First-principles data

Compound  Functional  Remark  Result
amorphous 41.8Al2O3–41.1SrO–17HfO2 (mol%)  r2SCAN+rVV10  a learned potential made the glass  harmonic heat capacity (100 K) 0.201 J/(g K); harmonic heat capacity (150 K) 0.303 J/(g K); harmonic heat capacity (200 K) 0.385 J/(g K); harmonic heat capacity (250 K) 0.451 J/(g K); harmonic heat capacity (300 K) 0.501 J/(g K); harmonic heat capacity (400 K) 0.569 J/(g K)
amorphous 51Al2O3–49Ta2O5 (mol%)  r2SCAN+rVV10  a learned potential made the glass  harmonic heat capacity (100 K) 0.145 J/(g K); harmonic heat capacity (150 K) 0.225 J/(g K); harmonic heat capacity (200 K) 0.292 J/(g K); harmonic heat capacity (250 K) 0.345 J/(g K); harmonic heat capacity (300 K) 0.386 J/(g K); harmonic heat capacity (400 K) 0.442 J/(g K)
amorphous 71.7SiO2–19.6ZnO–8.7Al2O3 (mol%)  r2SCAN+rVV10  a learned potential made the glass  harmonic heat capacity (100 K) 0.257 J/(g K); harmonic heat capacity (150 K) 0.395 J/(g K); harmonic heat capacity (200 K) 0.510 J/(g K); harmonic heat capacity (250 K) 0.606 J/(g K); harmonic heat capacity (300 K) 0.684 J/(g K); harmonic heat capacity (400 K) 0.802 J/(g K)
amorphous Ge50As12Te38  r2SCAN+rVV10  a learned potential made the glass  harmonic heat capacity (100 K) 0.196 J/(g K); harmonic heat capacity (150 K) 0.229 J/(g K); harmonic heat capacity (200 K) 0.243 J/(g K); harmonic heat capacity (250 K) 0.251 J/(g K); harmonic heat capacity (300 K) 0.255 J/(g K); harmonic heat capacity (400 K) 0.260 J/(g K)
amorphous Ge40As26Se34  r2SCAN+rVV10  a learned potential made the glass  harmonic heat capacity (100 K) 0.221 J/(g K); harmonic heat capacity (150 K) 0.270 J/(g K); harmonic heat capacity (200 K) 0.293 J/(g K); harmonic heat capacity (250 K) 0.306 J/(g K); harmonic heat capacity (300 K) 0.313 J/(g K); harmonic heat capacity (400 K) 0.321 J/(g K)
amorphous Si0.62Ca0.38O1.219N0.268  r2SCAN+rVV10  a learned potential made the glass  harmonic heat capacity (100 K) 0.272 J/(g K); harmonic heat capacity (150 K) 0.425 J/(g K); harmonic heat capacity (200 K) 0.547 J/(g K); harmonic heat capacity (250 K) 0.644 J/(g K); harmonic heat capacity (300 K) 0.723 J/(g K); harmonic heat capacity (400 K) 0.838 J/(g K)
amorphous Fe82.6B13.3Si3.1Cu1  DFT (r2SCAN)  a learned potential made the glass  harmonic heat capacity (500 K) 0.482 J/(g K); harmonic heat capacity (600 K) 0.490 J/(g K)
amorphous Ge22Sb22Te32Se24  r2SCAN+rVV10  a learned potential made the glass  harmonic heat capacity (100 K) 0.190 J/(g K); harmonic heat capacity (150 K) 0.215 J/(g K); harmonic heat capacity (200 K) 0.226 J/(g K); harmonic heat capacity (250 K) 0.232 J/(g K); harmonic heat capacity (300 K) 0.235 J/(g K); harmonic heat capacity (400 K) 0.239 J/(g K)
amorphous Ge26S58Te16  r2SCAN+rVV10  a learned potential made the glass  harmonic heat capacity (500 K) 0.413 J/(g K); harmonic heat capacity (600 K) 0.418 J/(g K)
amorphous Sb40S60  r2SCAN+rVV10  a learned potential made the glass  harmonic heat capacity (100 K) 0.228 J/(g K); harmonic heat capacity (150 K) 0.283 J/(g K); harmonic heat capacity (200 K) 0.313 J/(g K); harmonic heat capacity (250 K) 0.330 J/(g K); harmonic heat capacity (300 K) 0.340 J/(g K); harmonic heat capacity (400 K) 0.351 J/(g K)
amorphous Zr66.7Fe33.3  DFT (r2SCAN)  a learned potential made the glass  harmonic heat capacity (100 K) 0.224 J/(g K); harmonic heat capacity (150 K) 0.267 J/(g K); harmonic heat capacity (200 K) 0.286 J/(g K); harmonic heat capacity (250 K) 0.295 J/(g K); harmonic heat capacity (300 K) 0.301 J/(g K); harmonic heat capacity (400 K) 0.306 J/(g K)
amorphous Ge9Se91  r2SCAN+rVV10  a learned potential made the glass  harmonic heat capacity (100 K) 0.226 J/(g K); harmonic heat capacity (150 K) 0.266 J/(g K); harmonic heat capacity (200 K) 0.286 J/(g K); harmonic heat capacity (250 K) 0.296 J/(g K); harmonic heat capacity (300 K) 0.303 J/(g K); harmonic heat capacity (400 K) 0.309 J/(g K)
amorphous 39.7Al2O3–32.8La2O3–27.6HfO2 (mol%)  r2SCAN+rVV10  a learned potential made the glass  harmonic heat capacity (100 K) 0.168 J/(g K); harmonic heat capacity (150 K) 0.250 J/(g K); harmonic heat capacity (200 K) 0.314 J/(g K); harmonic heat capacity (250 K) 0.363 J/(g K); harmonic heat capacity (300 K) 0.400 J/(g K); harmonic heat capacity (400 K) 0.449 J/(g K)
amorphous Ni61Si23Mg16  DFT (r2SCAN)  a learned potential made the glass  harmonic heat capacity (100 K) 0.260 J/(g K); harmonic heat capacity (150 K) 0.366 J/(g K); harmonic heat capacity (200 K) 0.426 J/(g K); harmonic heat capacity (250 K) 0.461 J/(g K); harmonic heat capacity (300 K) 0.482 J/(g K); harmonic heat capacity (400 K) 0.506 J/(g K)
amorphous Si0.56Ca0.44O0.932N0.419  r2SCAN+rVV10  a learned potential made the glass  harmonic heat capacity (500 K) 0.899 J/(g K); harmonic heat capacity (600 K) 0.945 J/(g K)
amorphous Ge15S70Te15  r2SCAN+rVV10  a learned potential made the glass  harmonic heat capacity (500 K) 0.456 J/(g K); harmonic heat capacity (600 K) 0.461 J/(g K)